With r²SCAN+rVV10, we obtain for one CO2 molecule in amorphous SiO2 of low density (at one cell's lowest site, centred 2.85 Å from the nearest atom of the undisturbed glass, closest contact C to O 2.86 Å, at rest) (remark: the glass is a bond-switching model) a harmonic wavenumber of the guest with the glass held still (highest mode) of 2410 cm-1, a harmonic wavenumber of the guest with the glass held still (2nd highest mode) of 1350 cm-1, a harmonic wavenumber of the guest with the glass held still (3rd highest mode) of 640 cm-1, a harmonic wavenumber of the guest with the glass held still (4th highest mode) of 640 cm-1, a harmonic wavenumber of the guest with the glass held still (5th highest mode) of 110 cm-1 and a harmonic wavenumber of the guest with the glass held still (6th highest mode) of 100 cm-1.
With r²SCAN+rVV10, we obtain for one triplet O2 molecule in organosilica glass (SiCOH) with Si:CH3 = 3:2 (model composition Si27C18O45H54) (guest stationary in the most stable position of one cell, its centre 2.67 Å from the nearest atom of the empty glass, nearest guest–host pair O–H at 2.61 Å) (remark: the glass is a bond-switching model; the search can miss sites where the gas takes an electron or reacts) a harmonic wavenumber of the guest with the glass held still (highest mode) of 1630 cm-1, a harmonic wavenumber of the guest with the glass held still (2nd highest mode) of 100 cm-1, a harmonic wavenumber of the guest with the glass held still (3rd highest mode) of 90 cm-1, a harmonic wavenumber of the guest with the glass held still (4th highest mode) of 80 cm-1, a harmonic wavenumber of the guest with the glass held still (5th highest mode) of 60 cm-1 and a harmonic wavenumber of the guest with the glass held still (6th highest mode) of 40 cm-1.
With r²SCAN+rVV10, we obtain for one N2 molecule in hydrogenated amorphous silicon nitride (a-SiN:H, 20 at.% H, Si44N62H26 supercell) (at one cell's bottleneck, in a ring of 9 Si and 9 N atoms, centred 1.68 Å from the nearest atom of the undisturbed glass, closest contact N to H 2.06 Å, at the transition state) (remark: the glass is a bond-switching model; for the intact gas, which may also react with the glass) a harmonic wavenumber of the guest with the glass held still (highest mode) of 2440 cm-1, a harmonic wavenumber of the guest with the glass held still (2nd highest mode) of 310 cm-1, a harmonic wavenumber of the guest with the glass held still (3rd highest mode) of 250 cm-1, a harmonic wavenumber of the guest with the glass held still (4th highest mode) of 220 cm-1 and a harmonic wavenumber of the guest with the glass held still (5th highest mode) of 170 cm-1.
Calculations on one NH3 molecule in Si28B24N54C8H10 model of amorphous SiBCN with 8 at.% hydrogen (guest stationary in the most stable position of one cell, its centre 1.88 Å from the nearest atom of the empty glass, nearest guest–host pair N–B at 1.57 Å) with r²SCAN+rVV10 (remark: the glass is a bond-switching model; for the intact gas, which may also react with the glass) yield a harmonic wavenumber of the guest with the glass held still (7th highest mode) of 1000 cm-1, a harmonic wavenumber of the guest with the glass held still (8th highest mode) of 880 cm-1, a harmonic wavenumber of the guest with the glass held still (9th highest mode) of 620 cm-1, a harmonic wavenumber of the guest with the glass held still (10th highest mode) of 360 cm-1, a harmonic wavenumber of the guest with the glass held still (11th highest mode) of 310 cm-1 and a harmonic wavenumber of the guest with the glass held still (12th highest mode) of 280 cm-1.
With r²SCAN+rVV10, we obtain for one H2O molecule in Si40O40N18C10H14 model of amorphous SiOCN with 11 at.% hydrogen (guest stationary in the most stable position of one cell, its centre 1.89 Å from the nearest atom of the empty glass, nearest guest–host pair O–H at 1.82 Å) (remark: the glass is a bond-switching model; for the intact gas, which may also react with the glass) a harmonic wavenumber of the guest with the glass held still (7th highest mode) of 180 cm-1, a harmonic wavenumber of the guest with the glass held still (8th highest mode) of 100 cm-1 and a harmonic wavenumber of the guest with the glass held still (9th highest mode) of 90 cm-1.
With r²SCAN+rVV10, we obtain for one H2 molecule in a-Nb2O5 (single-cell bottleneck in a ring containing 6 niobium and 6 oxygen atoms, center-to-nearest-atom distance 2.03 Å in the pristine glass, closest approach 2.04 Å between H and O, evaluated at the transition state) (remark: a learned potential made the glass) a harmonic wavenumber of the guest with the glass held still (highest mode) of 4440 cm-1, a harmonic wavenumber of the guest with the glass held still (2nd highest mode) of 840 cm-1, a harmonic wavenumber of the guest with the glass held still (3rd highest mode) of 660 cm-1, a harmonic wavenumber of the guest with the glass held still (4th highest mode) of 550 cm-1 and a harmonic wavenumber of the guest with the glass held still (5th highest mode) of 430 cm-1.
Calculations on one H2O molecule in amorphous SiOₓ with x = 1.5 (modelled as Si44O66) (at one cell's bottleneck, in a ring of 7 Si and 5 O atoms, centred 2.29 Å from the nearest atom of the undisturbed glass, closest contact H to O 1.67 Å, at the transition state) with r²SCAN+rVV10 (remark: the glass is a bond-switching model) yield a harmonic wavenumber of the guest with the glass held still (7th highest mode) of 290 cm-1 and a harmonic wavenumber of the guest with the glass held still (8th highest mode) of 200 cm-1.
Calculations on one triplet O2 molecule in amorphous silicon oxyfluoride (SiOF) whose F atomic fraction is 7% (represented by Si36F8O68) (guest stationary in the most stable position of one cell, its centre 3.2 Å from the nearest atom of the empty glass, nearest guest–host pair O–F at 3.14 Å) with r²SCAN+rVV10 (remark: the glass is a bond-switching model; the search can miss sites where the gas takes an electron or reacts) yield a harmonic wavenumber of the guest with the glass held still (highest mode) of 1630 cm-1, a harmonic wavenumber of the guest with the glass held still (2nd highest mode) of 80 cm-1, a harmonic wavenumber of the guest with the glass held still (3rd highest mode) of 50 cm-1 and a harmonic wavenumber of the guest with the glass held still (4th highest mode) of 50 cm-1.